Computed values

BLYP run on hexagonal HfZrSnN (P-6m2, no. 187) finished: N(E) within ~0.2 eV of EF = 0.418 states/eV per atom